Computed values

scheelite-type LiScF₄, (001) surface plane, 10.0 Å film
functional: r2SCAN+rVV10
electron affinity: 2.95 eV